DFT results

Task: estimate the GGA-PBE result for ScInAl2O6 [#146].
Answer: ΔE_mix vs. R32 ScAlO3 and R32 InAlO3 0.054 meV per atom